When TiWCu (#129) is calculated with r²SCAN, the ρλ along the c-axis is 18.71 10⁻¹⁶ Ω m².
When LaZnAs (#156) is calculated with PBEsol, the ρλ along the c-axis is 151.3 10⁻¹⁶ Ω m², the ν_VRH is 0.235, the polycrystalline longitudinal sound velocity is 4.247 km/s, the shear sound speed (polycrystalline) is 2.498 km/s, the θD^el is 294.1 K and the average electron speed at the Fermi level is 4.062 10⁵ m/s.
We ran r²SCAN on BaAuMg2Si (#107) (fixed BaAuIn2Si cell) and found that its ρλ along the c-axis is 16.36 10⁻¹⁶ Ω m².
We ran PBEsol on ordered Mg0.5Zn0.5La2 (#123) and found that its ρλ along the c-axis is 19.83 10⁻¹⁶ Ω m².
We ran PBEsol on V (Im-3m) (+0.75% uniaxial strain along [111]) and found that its ρλ along the c-axis is 3.342 10⁻¹⁶ Ω m², its strain energy is 0.172 meV per atom and its applied uniaxial stress (σ > 0 for tension) is 0.615 GPa.
When Ti3Pd (#139) is calculated with r²SCAN, the ρλ along the c-axis is 18.02 10⁻¹⁶ Ω m².
We ran r²SCAN on La2Pt (#140) (fixed La2Ni cell) and found that its ρλ along the c-axis is 12.26 10⁻¹⁶ Ω m².
When LaCoGe3 (#107) is calculated with r²SCAN, the ρλ along the c-axis is 17.36 10⁻¹⁶ Ω m².
We ran r²SCAN on Mg2Ga (#194) and found that its ρλ along the c-axis is 10.13 10⁻¹⁶ Ω m².
We ran r²SCAN on Nb2WC2 (#160) and found that its ρλ along the c-axis is 7.159 10⁻¹⁶ Ω m².
We ran r²SCAN on TiRh2 (#194) and found that its ρλ along the c-axis is 7.765 10⁻¹⁶ Ω m².
We ran r²SCAN on Mg2PtAg (#123) and found that its ρλ along the c-axis is 9.129 10⁻¹⁶ Ω m².
When Zr2PdZn (P4/mmm) is calculated with r²SCAN, the ρλ along the c-axis is 9.218 10⁻¹⁶ Ω m².
We ran PBEsol on BaZn2GeSn (#107) and found that its ρλ along the c-axis is 43.58 10⁻¹⁶ Ω m².
We ran PBEsol on CaSc2Te3 (#164) (fixed CaY2Te3 cell) and found that its ρλ along the c-axis is 147.3 10⁻¹⁶ Ω m².
We ran PBEsol on CaAg2Ga3 (#191) (fixed CaPd2Ga3 cell) and found that its ρλ along the c-axis is 13.41 10⁻¹⁶ Ω m².
We ran PBEsol on PdAuSn (#107) (fixed AgAuSn cell) and found that its ρλ along the c-axis is 11.09 10⁻¹⁶ Ω m².
When YGaSi2 (#123) is calculated with r²SCAN, the ρλ along the c-axis is 9.336 10⁻¹⁶ Ω m².
When BaSrCa2Li (#123) (fixed BaSrCa2Cu cell) is calculated with PBEsol, the ρλ along the c-axis is 28.53 10⁻¹⁶ Ω m².
We ran r²SCAN on Cd3Sb2 (#164) (fixed In3Sb2 cell) and found that its ρλ along the c-axis is 35.73 10⁻¹⁶ Ω m².
When La2Ni2I (#187) is calculated with r²SCAN, the ρλ along the c-axis is 56.50 10⁻¹⁶ Ω m².
We ran r²SCAN on LaAuZnGa2 (I-4m2) and found that its ρλ along the c-axis is 11.77 10⁻¹⁶ Ω m².
We ran PBEsol on AgInSn (P63mc) and found that its ρλ along the c-axis is 10.48 10⁻¹⁶ Ω m².
We ran r²SCAN on TiAg5 (P-62m) and found that its ρλ along the c-axis is 11.65 10⁻¹⁶ Ω m².
We ran r²SCAN on SrMgAgSn2 (I-4m2) and found that its ρλ along the c-axis is 34.49 10⁻¹⁶ Ω m².
We ran r²SCAN on TaGaAs (#129) and found that its ρλ along the c-axis is 28.86 10⁻¹⁶ Ω m².
When Zr2TiRh3 (#123) is calculated with r²SCAN, the ρλ along the c-axis is 23.15 10⁻¹⁶ Ω m².
We ran PBEsol on LaZn4 (I4/mmm) and found that its ρλ along the c-axis is 12.16 10⁻¹⁶ Ω m².
When Y3Mg2Al (P4/mmm) (on the lattice of Y3Ag2Al) is calculated with PBEsol, the ρλ along the c-axis is 15.18 10⁻¹⁶ Ω m².
We ran r²SCAN on BaAu2ZnGa (#119) and found that its ρλ along the c-axis is 34.89 10⁻¹⁶ Ω m².
We ran PBEsol on W2Mo (#123) and found that its ρλ along the c-axis is 6.924 10⁻¹⁶ Ω m².
When BaRuRhP2 (I-4m2) is calculated with r²SCAN, the ρλ along the c-axis is 66.22 10⁻¹⁶ Ω m².